Computed values

compound & system & functional & remark & result \\
\hline
Mn-decorated Σ17 [001](530) symmetric tilt GB of bcc-Mo & solute in place of Mo, solute density per area 1.15 nm⁻² & DFT-r2SCAN & - & closest Mn-Mo approach 2.45 Å; QTAIM (Bader) atomic charge of the Mn solute 0.03 e; expansion normal to the boundary relative to the clean boundary -0.03 Å \\
Y-substituted polar orthorhombic HfO$_{2}$ with Y on 6.25% of cation sites and 1.56% of the O sites vacant to compensate it & (001) layer under equibiaxial strain of +1%, one Hf$_{30}$Y$_{2}$O$_{63}$ special quasi-random cell, domain-wall-free switching through Pbcm with oxygen displaced across the cation layers & HSE06 on r²SCAN+rVV10 geometries & not checked against measurements & transition-state energy for polarization switching, relative to the initial polar state 198.1 meV per formula unit \\
α-gallium nitride & ($\mathrm{B_{Ga}}$ + $\mathrm{Mn_{Ga}}$) complex, charge -1, C1 symmetry, local vibrational mode: the 7th highest of 7, in a phonon gap & DFT-r2SCAN & its lab check passed, but had no case like this & isotopic shift Δν in the harmonic approximation (¹⁰B relative to ¹¹B at the B atom of the defect) 4.0 cm^-1 \\
amorphous In-Ga oxide (In:Ga = 1:5) & Ga atom (bonded to 5 O; to 4 O without the defect; 2.35 Å from the defect) at an O vacancy (charge +2; the missing O was bonded to 3 Ga; nearest metals Ga at 1.6 Å, Ga at 2.4 Å, Ga at 3.1 Å, In at 3.3 Å and Ga at 3.6 Å) & LAK on r²SCAN geometries & such values missed their lab check; a learned potential made the glass; includes a lasting rearrangement of the glass & ⁷¹Ga quadrupole coupling constant (C_Q) -20.8 MHz \\